In(SH)S [Pmn21] by r2SCAN, for one domain at 0 K → unsigned longitudinal piezoelectric modulus d in the c direction 16.8 pC/N
LiY3SiSe6S [P6_3] by r2SCAN+rVV10, for one domain at 0 K → unsigned longitudinal piezoelectric modulus d in the c direction 102.7 pC/N
TiPN3 [Amm2] by r2SCAN, for one domain at 0 K → unsigned longitudinal piezoelectric modulus d in the c direction 4.7 pC/N
Dy3CuGeS7 [P63] by r2SCAN, for one domain at 0 K → unsigned longitudinal piezoelectric modulus d in the c direction 64.6 pC/N
HoCuSnCl6 [R3] by r2SCAN, for one domain at 0 K → unsigned longitudinal piezoelectric modulus d in the c direction 45.3 pC/N
BeTiO3 [Pmc2_1] by r2SCAN, for one domain at 0 K → unsigned longitudinal piezoelectric modulus d in the c direction 3.8 pC/N
Zn2PI [I-42d] by r2SCAN+rVV10, for one domain at 0 K → unsigned longitudinal piezoelectric modulus d in the c direction 0.0 pC/N
HgAl2S4 [I-4] by r2SCAN, for one domain at 0 K → unsigned longitudinal piezoelectric modulus d in the c direction 0.0 pC/N
Cd(IO3)2 [P21] by r2SCAN, for one domain at 0 K → unsigned longitudinal piezoelectric modulus d in the c direction 0.0 pC/N
Ba2Nb3VO12 [P1] by r2SCAN, for one domain at 0 K → unsigned longitudinal piezoelectric modulus d in the c direction 1.1 pC/N
KBi2SbO6 [R3] by r2SCAN, for one domain at 0 K → unsigned longitudinal piezoelectric modulus d in the c direction 32.7 pC/N
RbVB2O6 [P21/c] by a symmetry test for piezoelectricity → unsigned longitudinal piezoelectric modulus d in the c direction 0.0 pC/N, maximum electromechanical coupling coefficient k_t² 0.0 %, maximum longitudinal piezoelectric coefficient d_33 0.0 pC/N, maximum longitudinal piezoelectric constant e_33 0.00 C/m², maximum effective transverse piezoelectric coefficient e31,f 0.00 C/m², maximum piezoelectric voltage constant g_33 0 mV m/N
CsNb3O6(SeO3)(TeO3) [P63] by r2SCAN, for one domain at 0 K → unsigned longitudinal piezoelectric modulus d in the c direction 6.4 pC/N
Li2MgBr4 [Pc] by r2SCAN, for one domain at 0 K → unsigned longitudinal piezoelectric modulus d in the c direction 15.9 pC/N
LiCaLaN2 [P3m1] by PBEsol, for one domain at 0 K → unsigned longitudinal piezoelectric modulus d in the c direction 21.5 pC/N
Cs3ScGe3Cl12 [R3m] by r2SCAN+rVV10, for one domain at 0 K → unsigned longitudinal piezoelectric modulus d in the c direction 13.0 pC/N
Ba(OH)F [Imm2] by r2SCAN+rVV10, for one domain at 0 K → unsigned longitudinal piezoelectric modulus d in the c direction 1.4 pC/N
ferroelectric KH2PO4 by r2SCAN, for one domain at 0 K → unsigned longitudinal piezoelectric modulus d in the c direction 2.1 pC/N
RbNa2Nb3O9 [Pmc2_1] by r2SCAN+rVV10, for one domain at 0 K → unsigned longitudinal piezoelectric modulus d in the c direction 19.7 pC/N
LiGa2VN4 [I-42m] by PBEsol, for one domain at 0 K → unsigned longitudinal piezoelectric modulus d in the c direction 0.0 pC/N
KLi2Br3 [Cmc2_1] by r2SCAN, for one domain at 0 K → unsigned longitudinal piezoelectric modulus d in the c direction 22.7 pC/N
MgS [P6_3mc] by r2SCAN, for one domain at 0 K → unsigned longitudinal piezoelectric modulus d in the c direction 8.1 pC/N
chlorosodalite (Na4Al3Si3O12Cl) by r2SCAN, for one domain at 0 K → unsigned longitudinal piezoelectric modulus d in the c direction 0.0 pC/N
LiTaO2 [R3m] by PBEsol, for one domain at 0 K → unsigned longitudinal piezoelectric modulus d in the c direction 0.4 pC/N